First-principles data

hexagonal gallium mononitride, $\mathrm{Al_{Ga}}$-$\mathrm{Li_{Ga}}$ associate, charge 0, spin 1, about C1 symmetry, nucleus: Ga with 4 N at 1.92 to 1.96 Å, 1.96 Å from the atom with the most spin by PBEsol on HSE06 geometries (remark: the isotropic part lacks core polarization) → ⁶⁹Ga isotropic hyperfine coupling -33.9 MHz, axial hyperfine coupling constant b of ⁶⁹Ga (with A∥ = a + 2b) 1.46 MHz